First-principles data

potassium lanthanum bismuth oxide (K4La3BiO8) (R-3m) by r²SCAN shifted to the HSE06 gap + SOC -> onset of direct absorption at 1 per μm 3.90 eV, theoretical onset above band gap 0.04 eV, onset of direct absorption at 10 per μm 3.90 eV, direct absorption at 589 nm 0.00 per μm, efficiency of an ideal solar cell 0.5 μm thick by direct absorption 0.1 %
NaSiON (Pca21) by DFT-r2SCAN -> field gradient Vzz (O) 4.03 ×10²¹ V/m², field gradient's asymmetry (O) 0.19, quadrupole coupling size (O) 2.50 MHz, highest NQR line (O) 0.744 MHz, field gradient Vzz (N) -3.90 ×10²¹ V/m², field gradient's asymmetry (N) 0.05
vanadium nickel phosphide (VNi4P16) (C2/c) by DFT-r2SCAN -> electrons per atom (filled shells, V 3d) 4.2, band centre from the Fermi level (filled shells, V 3d) -2.44 eV, electrons per atom (filled shells, Ni 3d) 8.7, band centre from the Fermi level (filled shells, Ni 3d) -3.47 eV, electrons per atom (filled shells, P 3p) 3.4, band centre from the Fermi level (filled shells, P 3p) -5.11 eV
MgSbS2I (C2/m) by r²SCAN+rVV10 -> hole density of states mass 1.8 m_e, effective density of valence states at 300 K 5.8e+19 per cm³, distance to the next valence band 0.27 eV
Cd3O2Cl2 (P21/c) by DFT-r2SCAN -> mean Bader basin volume (Cd) 16.4 Å³, mean Bader basin volume (O) 13.7 Å³, mean Bader basin volume (Cl) 26.6 Å³
Ca-Pt-Ga compound Ca4PtGa3 (Pmm2) by DFT-r2SCAN -> interband ε2 (0.5 eV) 44, interband ε2 (0.75 eV) 41, interband ε2 (1 eV) 31, interband ε2 (1.25 eV) 20, interband ε2 (1.5 eV) 14, interband ε2 (2 eV) 12
La-Mg-Zn-Sn compound LaMg2Zn2Sn2 (R-3m) by DFT-r2SCAN -> mean interband ε2 from 800 to 2500 nm 30
Pb5(AsO4)3Cl (P63/m) by DFT-r2SCAN -> hole mass (in the ab plane) 2.0 m_e, hole mass (along c) 1.3 m_e